## C15 HfCo2 (space group Fd-3m), (100) surface
r2SCAN meta-GGA results
E_surf: 2.59 J/m2

## Cs2Ga2O(AsO4)2 (space group P-1)
r2SCAN meta-GGA results
calculated smallest direct gap: 4.16 eV

## FeCo4Al (space group C2/m)
DFT (PBEsol) results
mean spin polarization of the phonon-limited electrical conductivity: 94 %
phonon-limited current spin polarization P, maximized over direction: 97 %
unsigned mean current spin polarisation with phonon scattering alone: 94 %
electrical resistivity due to phonon scattering at 300 K along the least resistive direction: 6.56 micro-ohm cm

## CsRbInSb2 (space group Cmcm)
r²SCAN+rVV10 results
modulus of elasticity in shear: 10 GPa
modulus of elasticity in tension: 24 GPa

## LiZrSe2 (space group P-3m1)
r2SCAN meta-GGA results
mass per unit volume: 5.26 g/cm^3
decomposition energy (negative if stable): 17 meV per atom
cohesive energy: 4.63 eV atom⁻¹
total DOS at the Fermi energy: 0.40 per eV per atom

## InGa3O6 (space group Cm)
r2SCAN meta-GGA results
average volume per atom: 11.7 Å3/atom

## Ca4Ti2Ta3N9 (space group P-3m1)
r2SCAN meta-GGA results
bandwidth of hyperbolic dispersion: 0.08 eV
CIELAB chroma: 5
L* colour parameter: 54
color coordinate a*: -3
color coordinate b*: -5
smallest eigenvalue of the plasma frequency tensor: 2.86 eV

## AcZnAsO (space group P4/nmm)
HSE06 hybrid DFT results
average volume per atom: 20.4 Å3/atom

## SnPo (space group Fm-3m)
HSE06 with spin-orbit coupling results
bandgap calculated using HSE06 with SOC: 0.00 eV
signed inversion gap at the HSE06 level (positive if normal, negative if inverted): -0.67 eV

## Pt4InBi3 (space group P-6m2)
r2SCAN meta-GGA results
average volume per atom: 22.3 Å3/atom

## RaIn4Se7 (space group C2/c)
r2SCAN meta-GGA results
magnetization M: 0.00 μB per atom

## La2BeO4 (space group Pnma), (1 1 0) surface
r2SCAN meta-GGA results
E_surf: 0.82 J/m2

## ZnIr2Te4 (space group Fd-3m)
r²SCAN+rVV10 results
mass per unit volume: 9.10 g/cm^3
decomposition energy (negative if stable): 48 meV per atom
cohesive energy: 4.17 eV atom⁻¹

## Sr2Ca2Dy2NiAl2O11 (space group C2/m)
HSE06 hybrid DFT results
remark: 4f levels left out
calculated E_gap: 4.53 eV

## Ca2TaNbO4F2 (space group Pbcm)
r2SCAN meta-GGA results
average volume per atom: 12.7 Å3/atom

## Ag2AuGe2Si3P6 (space group I-42m), temperature: 900, bands: hse06, carriers: holes, doping: 19
AMSET without the carriers' screening of phonons (r²SCAN's bands fitted to HSE06's, with spin-orbit coupling) results
Seebeck coefficient calculated with AMSET at 900 K and a hole concentration of 10¹⁹ cm⁻³: 480 μV K⁻¹